First-principles data

With PBE+D3(BJ), we obtain for W2SeTe3 (P3m1) a volume of 23.1 Å³ per atom.